Computed values

Task: estimate the ωB97M-V//r²SCAN+rVV10 result for the reaction Ru(C5H5)(CO)2* + H2 → RuH(C5H5)(CO)2* + H* (with that H on an atom that held the fragment, and then RuC7H6O2 leaves to the gas) on amorphous SiO2 with 4.1 OH per nm², carrying the product of O-H* + RuCpEt(CO)2 → O-Ru(C5H5)(CO)2* + C2H6 (surface cell area 1.45 nm²) (remark: not checked against measurements; one patch of a glass that a learned potential made; the precursor's own reaction is doubtful; the slab has a lower form).
Answer: transition-state energy relative to the adsorbed state 1.19 eV, transition-state energy referenced to the reactants at infinite separation 1.09 eV, ΔE_rxn (separated reactants → adsorbed products) -0.61 eV, ΔE_r for non-interacting reactants going to non-interacting products 0.35 eV and energy required to desorb the gaseous product 0.96 eV